GGA-PBEsol predicts that CdLi2SiSe4 (I-42m, no. 121) has a shear modulus (VRH average) of 14.63 GPa, an aggregate Young's modulus Y (VRH) of 38.90 GPa, a stiffness matrix element C11 of 56.70 GPa, a stiffness matrix element C12 of 38.28 GPa, a stiffness matrix element C13 of 28.87 GPa and a stiffness matrix element C33 of 44.23 GPa.

GGA-PBEsol gives magnesium polonide (F-43m, no. 216) a shear modulus (VRH average) of 9.52 GPa, an aggregate Young's modulus Y (VRH) of 25.92 GPa, a stiffness matrix element C11 of 38.75 GPa, a stiffness matrix element C12 of 27.30 GPa, a stiffness matrix element C44 of 13.38 GPa and a Poisson's ratio (Voigt–Reuss–Hill average) of 0.361.

PET-OMat-S (machine-learned potential) predicts that Sc2MgSe (R-3m, no. 166) has a shear modulus (VRH average) of 30.60 GPa, an aggregate Young's modulus Y (VRH) of 76.56 GPa, a stiffness matrix element C11 of 104.7 GPa, a stiffness matrix element C12 of 28.12 GPa, a stiffness matrix element C13 of 33.16 GPa and a stiffness matrix element C33 of 69.51 GPa.

PET-OMat-S (machine-learned potential) gives HfBaP2 (C2/m, no. 12) a shear modulus (VRH average) of 44.84 GPa, an aggregate Young's modulus Y (VRH) of 111.8 GPa, a Poisson's ratio (Voigt–Reuss–Hill average) of 0.247, an aggregate compressional wave velocity VP of 4.587 km/s, a polycrystalline shear wave velocity of 2.659 km/s and a Debye temperature from elastic constants of 301.6 K.

SevenNet-0 (machine-learned potential) gives Cu3Ag4Pt (Pmmm, no. 47) a shear modulus (VRH average) of 27.46 GPa, an aggregate Young's modulus Y (VRH) of 75.87 GPa, a maximum zone-centre phonon frequency ω_max of the modelled cell of 183.6 cm^-1, a Poisson's ratio (Voigt–Reuss–Hill average) of 0.382, an aggregate compressional wave velocity VP of 3.616 km/s and a polycrystalline shear wave velocity of 1.582 km/s.

PET-OMAD-S (machine-learned potential) gives V2TaSi6 (C222, no. 21) a shear modulus (VRH average) of 131.2 GPa, an aggregate Young's modulus Y (VRH) of 315.5 GPa, a Poisson's ratio (Voigt–Reuss–Hill average) of 0.203, an aggregate compressional wave velocity VP of 7.447 km/s, a polycrystalline shear wave velocity of 4.548 km/s and a Debye temperature from elastic constants of 633.8 K.

PET-OMat-S (machine-learned potential) predicts that Sc6GeTe4S (C2/m, no. 12) has a shear modulus (VRH average) of 31.06 GPa, an aggregate Young's modulus Y (VRH) of 79.60 GPa, a maximum zone-centre phonon frequency ω_max of the modelled cell of 316.2 cm^-1, a ΔH_mix relative to Sc6GeS5 (C2/m) and Sc6GeTe5 (C2/m) of 23.10 meV/atom, a Poisson's ratio (Voigt–Reuss–Hill average) of 0.281 and an aggregate compressional wave velocity VP of 4.448 km/s.

PET-OMat-S (machine-learned potential) predicts that Bi3Hf (Cmcm, no. 63) has a shear modulus (VRH average) of 22.87 GPa, an aggregate Young's modulus Y (VRH) of 60.29 GPa, a Poisson's ratio (Voigt–Reuss–Hill average) of 0.318, an aggregate compressional wave velocity VP of 2.707 km/s, a polycrystalline shear wave velocity of 1.397 km/s and a Debye temperature from elastic constants of 152.4 K.

PET-OMat-S (machine-learned potential) gives CuMgKSe2 (P2/c, no. 13) a shear modulus (VRH average) of 8.26 GPa, an aggregate Young's modulus Y (VRH) of 21.70 GPa, a Poisson's ratio (Voigt–Reuss–Hill average) of 0.314, an aggregate compressional wave velocity VP of 2.954 km/s, a polycrystalline shear wave velocity of 1.538 km/s and a Debye temperature from elastic constants of 170.6 K.

PET-MAD-S 1.6 (machine-learned potential) predicts that AlInAu3 (P2_1/m, no. 11) has a shear modulus (VRH average) of 18.82 GPa, an aggregate Young's modulus Y (VRH) of 52.83 GPa, a Poisson's ratio (Voigt–Reuss–Hill average) of 0.404, an aggregate compressional wave velocity VP of 3.033 km/s, a polycrystalline shear wave velocity of 1.220 km/s and a Debye temperature from elastic constants of 153.5 K.

PET-OMAD-S+D3(BJ) (machine-learned potential) gives BeZn2Te2Se (Cm) a shear modulus (VRH average) of 28.30 GPa, an aggregate Young's modulus Y (VRH) of 73.49 GPa, a maximum zone-centre phonon frequency ω_max of the modelled cell of 493.2 cm^-1, a ΔH_mix relative to BeZn2Te3 (P3m1) and BeZn2Se3 (P3m1) of 30.58 meV/atom, a Poisson's ratio (Voigt–Reuss–Hill average) of 0.298 and an aggregate compressional wave velocity VP of 4.183 km/s.

PET-OMAD-S (machine-learned potential) gives AlTiRh3Ir3 (Fmmm, no. 69) a shear modulus (VRH average) of 135.7 GPa, an aggregate Young's modulus Y (VRH) of 347.2 GPa, a maximum zone-centre phonon frequency ω_max of the modelled cell of 298.1 cm^-1, a ΔH_mix relative to Ir3Rh3Al2 (Pmmm) and Ir3Rh3Ti2 (Pmmm) of -7.390 meV/atom, a Poisson's ratio (Voigt–Reuss–Hill average) of 0.280 and an aggregate compressional wave velocity VP of 5.538 km/s.